According to HSE06, Ag substituting for Zn in chalcopyrite ZnGeP2 (I-42d) (1 in 10) has a theoretical largest eigenvalue gap in the neighborhood of the Fermi level of 1.652 eV and a theoretical occupied-unoccupied gap of 0.000 eV. In the lab, undoped ZnGeP2 (chalcopyrite, I-42d) shows a band gap of 2.2 eV (298 K).
According to HSEsol, the (100) facet of BiSc$_{2}$O (P4/nmm) (10.5 Å thin film) has a work function φ of 3.22 eV.
At the PBEsol level, a (110) film of Ti3W2Zn (about 9 Å thick, with Zr for the outermost Ti) shows a mean NN distance of 2.663 angstrom, a distance between the outermost atomic planes of 7.231 angstrom and a shortest interatomic distance between a substituted site and the remainder of the film of 2.719 angstrom.
According to LDA, a Mn atom occupying a Bi lattice site in Bi$_{2}$Sb$_{2}$SeTe$_{5}$ (C2/m) (1 of 6 replaced) (remark: doubtful: the moment doesn't fit the electron count, so bands are partly filled on this k-mesh) has a net μ$_{spin}$ per cell of 4.114 μB and a largest local magnetic moment (spin contribution) of 4.344 μB.
According to EV93, the (11$\bar{2}$0) facet of Cu$_{2}$CaS$_{2}$ (P$\bar{3}$m1) (11.5 Å thin film) has an electron affinity (EA) of 2.25 eV.
At the r2SCAN+D3(BJ) level, a Cd atom occupying a vanadium lattice site in VTiCl$_{6}$ (C2/m) (1 of 4 replaced) shows a substitution energy E$_{sub}$ of 1.60 eV.
According to r2SCAN, the (110) facet of Zn$_{4}$YSr$_{3}$ (P4/mmm) (5.3 Å thin film) has a mean NN distance of 2.966 angstrom, a z$_{max}$ − z$_{min}$ of the slab's atomic positions of 4.364 angstrom and a minimum interatomic distance of 2.649 angstrom.
According to HSE06, the (110) surface of Pt3Ag5 (P4/mmm) (5.9 Å film) (remark: doubtful: it includes the strain energy of another functional's geometry) has a surface formation energy of 1.23 J/m².
At the HSE06 level, Ru2Co2NiSi10 (C2/m) shows a density of states within about 0.4 eV of the Fermi energy of 0.208 states/eV per atom.
According to PBEsol, a Fe atom occupying a Ni lattice site in Ni$_{2}$Np (Fd$\bar{3}$m) (25% Fe-doped) (remark: doubtful) has an a-axis length of 6.904 angstrom, a mean dopant-site bond length (CN = 6) of 2.491 angstrom and an atomic volume change ΔΩ/Ω$_{0}$ of -1.344 %.
According to LDA, As substituting for S (site 5 of 7) in HfSn3S7Se (Cm) (1 in 14) has a net μ$_{spin}$ per cell of 0.938 μB and a largest local magnetic moment (spin contribution) of 0.239 μB.
At the r2SCAN level, the (010) facet of Al$_{2}$Ti (Pmmn) (9.4 Å thin film) shows a density of states within about 0.2 eV of the Fermi energy of 0.752 states/eV per atom.